First-principles data

scattering in proportion to the density of states in r²SCAN with spin-orbit coupling gives LiPbTb3Te3 (No. 221) (temperature: 300) a S (undoped, T = 300 K, τ⁻¹ ∝ DOS) of -23 μV/K.